DFT results

DFT-PBEsol gives the V_Pb^× defect in lead(II) molybdate (C2/c, No. 15) (24-atom cell) a mean outward relaxation of the nearest neighbours around the defect of 0.230 Å and a greatest distance moved by any host atom of 0.690 Å.

DFT-PBEsol gives a neutral C vacancy (site 5 of 5) in Al4HfZrC5 (R3m) (33-atom cell) a mean outward relaxation of the nearest neighbours around the defect of 0.090 Å and a greatest distance moved by any host atom of 0.473 Å.

DFT-PBE predicts that the Cu_Ta^× defect in sulvanite-type copper tantalum sulfide (32-atom cell) has a mean outward relaxation of the nearest neighbours around the defect of -0.037 Å and a greatest distance moved by any host atom of 0.088 Å.

PBE+D3(BJ) gives a neutral Sn vacancy in TiSn2Se6 (R-3) (36-atom cell) a mean outward relaxation of the nearest neighbours around the defect of -0.025 Å and a greatest distance moved by any host atom of 0.285 Å.

DFT-PBE predicts that the V_Pd^× defect (site 1 of 2) in dhcp palladium (under +1% of biaxial strain in the (0001) plane, 36-atom cell) has a mean outward relaxation of the nearest neighbours around the defect of -0.042 Å and a greatest distance moved by any host atom of 0.044 Å.

DFT-PBE gives the V_Al^× defect in ordered Al0.25Ga0.75Sb (P-43m, No. 215) (32-atom cell) a mean outward relaxation of the nearest neighbours around the defect of -0.357 Å and a greatest distance moved by any host atom of 0.357 Å.

DFT-PBEsol gives the V_Al^× defect (site 5 of 5) in ordered W0.5Mo0.5Al5 (P312, No. 149) (36-atom cell) a mean outward relaxation of the nearest neighbours around the defect of -0.029 Å and a greatest distance moved by any host atom of 0.143 Å.

DFT (r2SCAN) gives the V_Al^× defect (site 2 of 2) in Al2InSc3N6 (C2, No. 5) (36-atom cell) a mean outward relaxation of the nearest neighbours around the defect of 0.169 Å and a greatest distance moved by any host atom of 0.192 Å.

DFT-PBEsol predicts that the V_Sb^× defect in Zn2Ni2SbAs (P4mm, No. 99) (24-atom cell) has a mean outward relaxation of the nearest neighbours around the defect of 0.040 Å and a greatest distance moved by any host atom of 0.096 Å.

DFT-PBEsol predicts that the V_C^× defect in Nb2TaCN2 (P-6m2, No. 187) (under +1.5% of biaxial strain in the (0001) plane (on the ordered crystal's own axes), 24-atom cell) has a mean outward relaxation of the nearest neighbours around the defect of 0.035 Å and a greatest distance moved by any host atom of 0.035 Å.

DFT-PBEsol gives the Pb_Ru^× defect in PbZnPdRu (P4mm, No. 99) (32-atom cell) a mean outward relaxation of the nearest neighbours around the defect of 0.152 Å and a greatest distance moved by any host atom of 0.226 Å.

DFT (r2SCAN) gives the Y_Pb^× defect in PbAuY (F-43m, No. 216) (24-atom cell) a mean outward relaxation of the nearest neighbours around the defect of -0.128 Å and a greatest distance moved by any host atom of 0.128 Å.

DFT-PBE gives the Zn_Mg^× defect (site 2 of 2) in ordered Mg0.4Zn0.6O (R3m, No. 160) (30-atom cell) a mean outward relaxation of the nearest neighbours around the defect of 0.023 Å and a greatest distance moved by any host atom of 0.041 Å.

PBE+D3(BJ) gives the Se_S^× defect (next to 1 Ga and 2 In) in Ga4In4S3Se5 (Pm, No. 6) (32-atom cell) a mean outward relaxation of the nearest neighbours around the defect of 0.033 Å and a greatest distance moved by any host atom of 0.043 Å.

DFT (r2SCAN) predicts that the V_C^× defect in HfTi2CN2 (Imm2, No. 44) (30-atom cell) has a mean outward relaxation of the nearest neighbours around the defect of 0.100 Å and a greatest distance moved by any host atom of 0.139 Å.

DFT (r2SCAN) gives a neutral Te vacancy (site 1 of 5) in Ge6SeTe5 (Cm) (36-atom cell) a mean outward relaxation of the nearest neighbours around the defect of -0.105 Å and a greatest distance moved by any host atom of 0.710 Å.